Computed values

formula & symmetry & system & functional & remark & surface energy per unit area [J/m²] \\
\hline
CaInAs & P4/nmm & (100) slab, 12.5 Å thick & HSE12 & doubtful: it includes the strain energy of another functional's geometry & 0.78 \\
HfIrCuAl & F-43m & (110) surface, 6.6 Å film & PET-OMAD-S (machine-learned potential) & - & 1.73 \\
Hf$_6$Sn$_2$Ge & P$\bar{6}$2m & (10$\bar{1}$0) slab, 13.1 Å thick & PBEsol & - & 1.99 \\
VNi$_2$Al & P4/mmm & (110) slab, 7.5 Å thick & PBEsol & - & 2.24 \\
Ru$_2$Co$_3$ & C2/m & (100) slab, 10.9 Å thick & r²SCAN+rVV10 & doubtful: it includes the strain energy of another functional's geometry & 3.09 \\
α-CuAlBr$_4$ & P$\bar{4}$2c & (101) slab, 10.0 Å thick & GAM & doubtful: it includes the strain energy of another functional's geometry & 0.07 \\
Ta5Mo4Pt & P4/mmm & (110) surface, 6.8 Å film & r²SCAN+SOC & doubtful: it includes the strain energy of another functional's geometry & 2.79 \\
RuNiCuAl$_2$ & I4mm & (110) slab, 8.4 Å thick & PET-OMat-S (machine-learned potential) & - & 1.78 \\
Co$_2$Pt$_5$Ni$_3$ & C2/m & (100) slab, 12.2 Å thick & EAM (force field) & - & 2.72 \\
Co$_4$Al$_5$Si & C2/m & (010) slab, 5.9 Å thick & r²SCAN-L & doubtful: it includes the strain energy of another functional's geometry & 1.82 \\
Ti2InGa & P4/mmm & (110) surface, 6.1 Å film & r²SCAN+D3(BJ) & - & 1.82 \\
B2 ScZn & Pm$\bar{3}$m & (110) slab, 11.7 Å thick & OFR2 & doubtful: it includes the strain energy of another functional's geometry & 1.43 \\
Sc$_6$RuGa$_2$ & P$\bar{6}$2m & (10$\bar{1}$0) slab, 6.6 Å thick & HSE12 & doubtful: it includes the strain energy of another functional's geometry & 1.43 \\
orthorhombic TlO4Cl & Pnma & (001) surface, 11.2 Å film & PBEsol & - & 0.08 \\
La$_2$Rh$_3$Zn & P6$_3$/mmc & (10$\bar{1}$0) slab, 14.5 Å thick & PBEsol & - & 1.45 \\
Zr$_3$Ga$_3$Al & C2/m & (100) slab, 9.7 Å thick & r2SCAN & - & 1.70 \\